Computed values

With PBEsol, we obtain for copper thiophosphate (Pm, no. 6) a near-Fermi-level density of states (DOS, window half-width ≈ 0.2 eV) of 0.376 states/eV per atom.